{"formula": "AgVO3·H2O", "sg": "Pnma, orthorhombic", "xc": "r²SCAN+rVV10", "theoretical dE_g^dir/d ln V [eV]": 0.29, "bulk modulus (K) [GPa]": 21.9}
{"formula": "diarsenic triselenide (As2Se3)", "sg": "P-3m1, trigonal", "xc": "r²SCAN+rVV10", "theoretical dE_g^dir/d ln V [eV]": 3.79, "bulk modulus (K) [GPa]": 36.0, "experiment": "As2Se3 (amorphous): bulk modulus = 14 GPa"}
{"formula": "ZnGa2Te2Se2", "sg": "P1, triclinic", "xc": "r²SCAN+rVV10", "theoretical dE_g^dir/d ln V [eV]": -3.44, "bulk modulus (K) [GPa]": 41.1}
{"formula": "Zr7O8N4", "sg": "P-1, triclinic", "xc": "r²SCAN", "theoretical dE_g^dir/d ln V [eV]": 1.67, "bulk modulus (K) [GPa]": 183}
{"formula": "β-Ba3Ge4", "xc": "r²SCAN", "theoretical dE_g^dir/d ln V [eV]": 2.02, "bulk modulus (K) [GPa]": 33.9}
{"formula": "C5H4CdN10", "sg": "P-1", "xc": "r²SCAN+rVV10", "theoretical dE_g^dir/d ln V [eV]": -0.99, "bulk modulus (K) [GPa]": 15.2}
{"formula": "AgAlCr4Te8", "sg": "F-43m, cubic", "xc": "r²SCAN+rVV10", "theoretical dE_g^dir/d ln V [eV]": 2.73, "d ln M/d ln V": 0.62, "bulk modulus (K) [GPa]": 59.3}
{"formula": "Tl2Pt5S6", "sg": "P21/c, monoclinic", "xc": "r²SCAN", "theoretical dE_g^dir/d ln V [eV]": -0.84, "bulk modulus (K) [GPa]": 71.0}
{"formula": "ordered SnSe0.75S0.25", "sg": "Pm, monoclinic", "xc": "r²SCAN+rVV10", "theoretical dE_g^dir/d ln V [eV]": 4.60, "bulk modulus (K) [GPa]": 29.3}
{"formula": "BaNdInO4", "sg": "P21/c, monoclinic", "xc": "r²SCAN", "remark": "4f levels left out", "theoretical dE_g^dir/d ln V [eV]": -8.25, "bulk modulus (K) [GPa]": 110}
{"formula": "LiCaBi", "sg": "Pnma, orthorhombic", "xc": "r²SCAN+rVV10", "theoretical dE_g^dir/d ln V [eV]": 3.18, "bulk modulus (K) [GPa]": 34.2}
{"formula": "ordered Ta1.8Nb0.2O5", "sg": "I-4, tetragonal", "xc": "r²SCAN", "theoretical dE_g^dir/d ln V [eV]": -2.71, "bulk modulus (K) [GPa]": 182}
{"formula": "HoMoO4Cl", "sg": "C2/m, monoclinic", "xc": "r²SCAN", "remark": "4f levels left out", "theoretical dE_g^dir/d ln V [eV]": -0.91, "bulk modulus (K) [GPa]": 81.5}
{"formula": "BaPdTe", "sg": "I41md, tetragonal", "xc": "r²SCAN+rVV10", "theoretical dE_g^dir/d ln V [eV]": -2.88, "bulk modulus (K) [GPa]": 58.8}
{"formula": "BiAlO3", "sg": "R-3, rhombohedral", "xc": "r²SCAN+rVV10", "theoretical dE_g^dir/d ln V [eV]": 1.63, "bulk modulus (K) [GPa]": 24.7}
{"formula": "C18H20N4NiO6", "sg": "P-1, triclinic", "xc": "r²SCAN+rVV10", "theoretical dE_g^dir/d ln V [eV]": 2.99, "bulk modulus (K) [GPa]": 22.4}
{"formula": "C12H14N4S2", "sg": "P-1, triclinic", "xc": "r²SCAN+rVV10", "theoretical dE_g^dir/d ln V [eV]": 1.27, "bulk modulus (K) [GPa]": 11.0}
{"formula": "CuBe2GaSe4", "sg": "I-42m, tetragonal", "xc": "r²SCAN", "theoretical dE_g^dir/d ln V [eV]": -5.38, "bulk modulus (K) [GPa]": 75.4}
{"formula": "La4SiO8", "sg": "Pnma, orthorhombic", "xc": "r²SCAN", "theoretical dE_g^dir/d ln V [eV]": -1.07, "bulk modulus (K) [GPa]": 114}
{"formula": "Bi2OSe2", "sg": "Ibam, orthorhombic", "xc": "r²SCAN", "theoretical dE_g^dir/d ln V [eV]": -1.10}
{"formula": "AlGeSe", "sg": "R-3m, rhombohedral", "xc": "r²SCAN+rVV10", "theoretical dE_g^dir/d ln V [eV]": -2.31, "bulk modulus (K) [GPa]": 32.7}
{"formula": "SrCu2O4", "sg": "I41/a, tetragonal", "xc": "r²SCAN", "theoretical dE_g^dir/d ln V [eV]": -2.50, "bulk modulus (K) [GPa]": 116}